DFT results

Compound	Symmetry	System	Method	Remark	Result
wurtzite cadmium(II) sulfide	-	+6.75% shear strain between [0001] and [1-100]	DFT-PBEsol	-	mean nearest-neighbor separation 2.519 angstrom; minimum distance from S to its nearest neighbors 2.519 angstrom; longest S–X distance (X = first-shell neighbor) 2.530 angstrom
scandium aluminum nitride Sc₄AlN₅	C2/m	+3% biaxial strain in the (010) plane, other dimensions held	DFT-PBE	-	mean nearest-neighbor separation 2.222 angstrom; minimum distance from Al to its nearest neighbors 2.175 angstrom; longest Al–X distance (X = first-shell neighbor) 2.257 angstrom
trigonal tellurium	P3₁21	+1.5% biaxial strain in the (0001) plane, other dimensions held	PBE+D3(BJ)	-	mean nearest-neighbor separation 2.910 angstrom; minimum distance from Te to its nearest neighbors 2.910 angstrom; longest Te–X distance (X = first-shell neighbor) 2.910 angstrom
monocalcium silicate	Pm-3m	on the lattice of PbSiO3	DFT-PBE	-	mean nearest-neighbor separation 2.029 angstrom; mean Ca-site bond distance (CN = 12) 2.650 angstrom
hafnium zirconium titanium selenide HfZrTiSe₆	-	2D slab, +2.4% biaxial strain in its plane	DFT-PBE	-	mean nearest-neighbor separation 2.645 angstrom; thickness between the outermost atoms 3.139 angstrom; minimum distance from Hf to its nearest neighbors 2.679 angstrom; longest Hf–X distance (X = first-shell neighbor) 2.717 angstrom
NbW₃S₂Se₆	Cm	+1.6% biaxial strain in the (001) plane, other dimensions held	PBE+D3(BJ)	-	mean nearest-neighbor separation 2.485 angstrom; minimum distance from S to its nearest neighbors 2.412 angstrom; longest S–X distance (X = first-shell neighbor) 2.455 angstrom
Bi₂OSeCl₂	P-4m2	on the lattice of Bi2OSCl2	DFT-PBEsol	-	mean nearest-neighbor separation 2.784 angstrom; mean Se-site bond distance (CN = 4) 2.608 angstrom
GaSbSTe₂	-	2D slab	DFT-PBE	-	mean nearest-neighbor separation 2.798 angstrom; thickness between the outermost atoms 6.922 angstrom; cell parameter a 3.993 angstrom; mean Ga-site bond distance (CN = 3) 2.510 angstrom
tungsten molybdenum oxide W₃MoO₁₂	P4mm	at 12 GPa	DFT-PBEsol	doubtful	mean nearest-neighbor separation 1.797 angstrom; minimum distance from Mo to its nearest neighbors 1.700 angstrom
GeSi3C3Sn	Pmm2	+3% uniaxial strain along [100], other dimensions held	DFT-PBE	-	mean nearest-neighbor separation 2.044 angstrom; minimum distance from Si to its nearest neighbors 1.911 angstrom; longest Si–X distance (X = first-shell neighbor) 1.959 angstrom
mercury thallium telluride HgTl₂Te₄	I-4	on the lattice of HgIn2Te4	DFT (r2SCAN)	-	mean nearest-neighbor separation 2.855 angstrom; mean Tl-site bond distance (CN = 4) 2.885 angstrom
B4N3P	R-3m	+1.5% shear strain between [1-100] and [11-20]	r2SCAN+D3(BJ)	-	mean nearest-neighbor separation 1.505 angstrom; minimum distance from B to its nearest neighbors 1.449 angstrom; longest B–X distance (X = first-shell neighbor) 1.492 angstrom
yttrium gold oxide YAuO₃	R32	on the lattice of YInO3	DFT-PBEsol	-	mean nearest-neighbor separation 2.170 angstrom; mean Au-site bond distance (CN = 6) 2.213 angstrom
NbSI₂	-	2D slab	DFT-PBEsol	doubtful	mean nearest-neighbor separation 2.501 angstrom
NbWSe4	-	sheet, +1.5% biaxial strain in its plane	DFT-PBE	-	mean nearest-neighbor separation 2.572 angstrom; thickness between the outermost atoms 3.367 angstrom; minimum distance from W to its nearest neighbors 2.556 angstrom; longest W–X distance (X = first-shell neighbor) 2.581 angstrom
tantalum niobium carbide TaNbC₂	P-6	+2.25% uniaxial strain along [0001], other dimensions held	DFT-PBE	-	mean nearest-neighbor separation 2.182 angstrom; minimum distance from Ta to its nearest neighbors 2.157 angstrom; longest Ta–X distance (X = first-shell neighbor) 2.225 angstrom
Ru3Ni5Ge2Si2	P3m1	+1.6% biaxial strain in the (0001) plane, other dimensions held	DFT-PBEsol	-	mean nearest-neighbor separation 2.420 angstrom; minimum distance from Ru to its nearest neighbors 2.410 angstrom; longest Ru–X distance (X = first-shell neighbor) 2.904 angstrom
vanadium niobium nitride VNbN₂	P321	on the lattice of TaNbN2	DFT-PBEsol	-	mean nearest-neighbor separation 2.042 angstrom; first-shell ⟨d⟩ at the V site 2.122 angstrom
arsenic(III) iodide	R-3	at 0.5 GPa	r2SCAN+D3(BJ)	doubtful	mean nearest-neighbor separation 2.726 angstrom; minimum distance from As to its nearest neighbors 2.726 angstrom; longest As–X distance (X = first-shell neighbor) 3.043 angstrom; volume change -5.478 %
HfZr₃C₃N	R3m	+1.6% biaxial strain in the (11-20) plane, other dimensions held	DFT-PBEsol	-	mean nearest-neighbor separation 2.305 angstrom; minimum distance from N to its nearest neighbors 2.329 angstrom; longest N–X distance (X = first-shell neighbor) 2.390 angstrom
HfSeTe	-	sheet, +1.5% biaxial strain in its plane	DFT-PBEsol	-	mean nearest-neighbor separation 2.731 angstrom; thickness between the outermost atoms 3.284 angstrom; minimum distance from Te to its nearest neighbors 2.884 angstrom; longest Te–X distance (X = first-shell neighbor) 2.884 angstrom
ε-indium(II) selenide	-	-2.4% biaxial strain in the (0001) plane, other dimensions held	PBE+D3(BJ)	-	mean nearest-neighbor separation 2.637 angstrom; minimum distance from In to its nearest neighbors 2.636 angstrom; longest In–X distance (X = first-shell neighbor) 2.776 angstrom
strontium lead silicide SrPb₂Si₂	P-3m1	on the lattice of SrAl2Si2	DFT-PBEsol	-	mean nearest-neighbor separation 2.683 angstrom; mean Pb-site bond distance (CN = 4) 2.784 angstrom
lead tin titanium oxide Pb₂SnTiO₆	P4mm	-3% uniaxial strain along [100], other dimensions held	DFT-PBEsol	-	mean nearest-neighbor separation 2.038 angstrom; minimum distance from O to its nearest neighbors 1.768 angstrom; longest O–X distance (X = first-shell neighbor) 2.163 angstrom
scandium indium aluminum nitride Sc₂In₂AlN₅	I4mm	+2.4% uniaxial strain along [001], other dimensions held	DFT-PBE	-	mean nearest-neighbor separation 2.173 angstrom; minimum distance from N to its nearest neighbors 2.057 angstrom; longest N–X distance (X = first-shell neighbor) 2.714 angstrom
Co₃Fe intermetallic	P4/mmm	on the lattice of Pt3Fe	DFT-PBE	-	mean nearest-neighbor separation 2.737 angstrom; mean Co-site bond distance (CN = 12) 2.763 angstrom
antimony monophosphide	-	2D slab, +3% biaxial strain in its plane	DFT-PBE	-	mean nearest-neighbor separation 2.488 angstrom; thickness between the outermost atoms 2.405 angstrom; minimum distance from Sb to its nearest neighbors 2.588 angstrom; longest Sb–X distance (X = first-shell neighbor) 2.842 angstrom
high quartz (silicon dioxide)	-	+3% biaxial strain in the (0001) plane, other dimensions held	DFT-PBE	-	mean nearest-neighbor separation 1.647 angstrom; minimum distance from O to its nearest neighbors 1.647 angstrom; longest O–X distance (X = first-shell neighbor) 1.647 angstrom
YSnPBr	R3m	on the lattice of LuSnPBr	rVV10	-	mean nearest-neighbor separation 2.835 angstrom; mean Y-site bond distance (CN = 6) 2.855 angstrom
Heusler Co2MnSb	Fm-3m	-	DFT-PBE	-	mean nearest-neighbor separation 2.606 angstrom; cell parameter a 6.017 angstrom; mean Sb-site bond distance (CN = 8) 2.606 angstrom
In3GaSe3S	P3m1	+1% biaxial strain in the (0001) plane, other dimensions held	PBE+D3(BJ)	-	mean nearest-neighbor separation 2.596 angstrom; minimum distance from In to its nearest neighbors 2.559 angstrom; longest In–X distance (X = first-shell neighbor) 2.803 angstrom
hafnium pentatelluride	-	2D slab, +1.5% biaxial strain in its plane	DFT (r2SCAN)	-	mean nearest-neighbor separation 2.892 angstrom; thickness between the outermost atoms 5.354 angstrom; minimum distance from Hf to its nearest neighbors 2.969 angstrom; longest Hf–X distance (X = first-shell neighbor) 2.998 angstrom